DFT results

WO₂, atomically thin sheet | PBE0@PBE | computed direct band gap 3.267 eV